As dangling bond with one As, one Ga and one In back-bond, its As atom replaced by Se, near the interface of Al₂O₃ on As-terminated In₀.₅Ga₀.₅As(001), 1.3 Å deep in In₀.₅Ga₀.₅As, measured from interface 2, its As-terminated (001) bottom face adjoining Al₂O₃
functional: TASK
remark: one site in one model; the same calculation in HSE06 missed its lab check
transition level above valence band of In0.5Ga0.5As (0/-2): 0.57 eV